Calculated properties

r²SCAN+rVV10 and r²SCAN predicts that TlSbO3 (P-31c) has an average longitudinal optical (LO) phonon energy of 41 meV.